Computed values

| Compound | Space group | System | Theory | Remark | Substitution energy [eV] |
|---|---|---|---|---|---|
| AlCoNbTa | F-43m, no. 216 | point defect W_Nb, 1 of 8 replaced | PBEsol | - | -0.08 |
| CoNi3Si8 | Pm-3m | Ga substituting for Si, 1 in 16 | MACE-MPA-0 (machine-learned potential) | - | 0.04 |
| GaIn3P3As | Cm, no. 8 | point defect Zn_In (site 2 of 3), 1 of 12 replaced | PBEsol+D3 | doubtful: it includes the strain energy of another functional's geometry | 0.47 |
| ZnMgO2 | P4/mmm, no. 123 | point defect La_Mg, 1 of 8 replaced | r²SCAN | doubtful | 2.19 |
| CsCl-type LaHg | Pm-3m | Hf substituting for La, 1 in 16 | PBE | - | 1.72 |
| AlTi6SiC4 | P-6m2, no. 187 | point defect O_C (site 1 of 2), 1 of 16 replaced | r²SCAN | - | -3.65 |
| MgSr2B2S6 | C2/m, no. 12 | point defect N_S (3-fold site), 1 of 18 replaced | PBEsol | - | 1.52 |
| SnPd2Li | Fm-3m, no. 225 | point defect Pt_Pd, 1 of 16 replaced | MACE-MPA-0 (machine-learned potential) | - | 0.02 |
| Te | P3121 | Sb substituting for Te, 1 in 27 | PBE | - | 0.01 |
| Nb2Ta2AsP3 | C2, no. 5 | point defect Ti_Ta (site 2 of 2), 1 of 8 replaced | LDA | - | -0.27 |
| hafnium diboride (HfB2) | P-3m1, no. 164 | point defect Y_Hf, 1 of 18 replaced | r²SCAN | - | 1.32 |
| PtK2C2 | P-3m1, no. 164 | point defect Co_Pt, 1 of 6 replaced | PBEsol | doubtful | 2.25 |
| Hf3CN2 | P2/m | H substituting for N (site 1 of 3), 1 in 8 | PBE | doubtful: it includes the strain energy of another functional's geometry | 2.90 |
| Al6Co | I4/mmm, no. 139 | point defect Cu_Co, 1 of 5 replaced | MACE-MPA-0 (machine-learned potential) | - | 0.80 |
| InAl3As4 | I4/mmm | Ge substituting for Al (site 2 of 2), 1 in 12 | PBEsol | - | 0.57 |
| Al3Hf8Ge | P422, no. 89 | point defect Ga_Al (site 2 of 3), 1 of 6 replaced | revPBE | doubtful: it includes the strain energy of another functional's geometry | -0.16 |